{"formula": "initially clean asymmetric-dimer Ge(100)-p(2×2) with F added to a coverage of 3.1 × 10¹⁴ atoms/cm²", "case": "recoil ejection of GeF from the surface, one run with GeF recoiling as a unit at an initial 5.666 eV along the outward normal, bound to the surface by 3 Ge–Ge bonds, its Ge starting 1.67 Å below the uppermost atom, 1.28 nm² supercell at 0 K", "xc": "r2SCAN molecular dynamics", "GeF kinetic energy perpendicular to the surface at 15.83 fs [eV]": 4.91, "GeF kinetic energy perpendicular to the surface at 33.5 fs [eV]": 3.32, "GeF kinetic energy perpendicular to the surface at 53.11 fs [eV]": 2.39, "GeF kinetic energy perpendicular to the surface at 76 fs [eV]": 1.87, "GeF kinetic energy perpendicular to the surface at 105.42 fs [eV]": 1.36, "GeF kinetic energy perpendicular to the surface at 134.84 fs [eV]": 0.97}